DFT results

With DFT-PBEsol, we obtain for zirconium molybdenum germanide (Zr4MoGe3) (I4/mcm, tetragonal) (remark: without LO-TO splitting) a top optical phonon of 272 cm-1. With PET-OMat-S (machine-learned potential), we obtain for CuFeBr2I2 (P1) (+2% biaxial strain in the (010) plane) a volume of 37.1 Å³/atom. Calculations on sodium plutonium oxide (Na3PuO4) (Fmmm, orthorhombic) (+1.2% biaxial strain in the (001) plane) with DFT-PBEsol yield a strain normal to the (001) plane of -0.639 %. Calculations on H4PdO2I2 (Pmna, orthorhombic) (at 2.5 GPa) with TASK yield a median energy of the optical transitions of 2.965 eV. With r2SCAN+D4, we obtain for NaHO (P4/nmm, tetragonal) an energy of formation of -1.46 eV/atom. In experiments on NaHO (Cmcm), the formation enthalpy is -425.61 kJ/mol, or -1.4704 eV/atom (298.15 K). Calculations on lanthanum aluminum gallium oxide (La2AlGaO6) (R-3, rhombohedral) with GW (G₀W₀@PBE) yield an onset of strong absorption (10 per μm) of 7.025 eV, a reflectance at 589 nm of 11.02 %, a refractive index at 589 nm of 1.994, an extinction coefficient at 589 nm of 0.000, a refractive index at 193 nm of 2.417 and an extinction coefficient at 193 nm of 0.000. Calculations on intermetallic Y4Al5Zn (Amm2, orthorhombic) (+0.5% uniaxial strain along [100]) with MACE-MPA-0 (machine-learned potential) yield an energy relative to the unstrained cell of 0.200 meV/atom and a uniaxial stress, positive in tension of 0.591 GPa. Calculations on gray tin (Sn) with GFN1-xTB (tight binding) yield a bulk modulus of 59 GPa. In experiments on Sn (Fd-3m), the bulk modulus is 42.5 GPa (semiconducting form). Calculations on intermetallic YAu2Sn2 (P4/nmm, tetragonal) (on the lattice of YCu2Sn2) with DFT-PBEsol yield a mean distance to the nearest neighbour of 2.658 Å and a mean distance from the Au site to its first shell of neighbours of 2.577 Å. Calculations on Ni7AuIn4 (P-6m2) with PBEsol+SOC yield a computed band gap of 0.00 eV. Calculations on Ba2ScBiN6 (P4/mmm) (+1.6% uniaxial strain along [110]) with CHGNet 0.3.0 (machine-learned potential) yield an energy relative to the unstrained cell of 0.895 meV/atom and a uniaxial stress, positive in tension of 1.048 GPa. With DFT-PBEsol, we obtain for intermetallic LiAg6Al (P4/mmm, tetragonal) a bulk modulus of 103 GPa. With DFT-r2SCAN, we obtain for PuAl2 (Cmmm) an energy of formation of -0.43 eV/atom. As measured, PuAl2 (Fd-3m) has a formation enthalpy of -140 kJ/mol, or -0.49 eV/atom. With PBEsol+D3(BJ), we obtain for C4H15B11Br6Pb (P-1, triclinic) a computed band gap of 3.66 eV. Calculations on V2TaC2 (C2/c) (on the lattice of Zr2TaC2) with r2SCAN+D3(BJ)-ATM yield a net moment of 0.19 μB/atom. Calculations on intermetallic DyCu2Pb (Fm-3m, cubic) with PBEsol+U yield a density of states within about 0.2 eV of the Fermi level of 1.994 states/eV per atom, a mean Fermi velocity of 1.299 10⁵ m/s, a spin polarisation near the Fermi level of -87.34 % and a largest spin moment on one atom of 4.770 μB.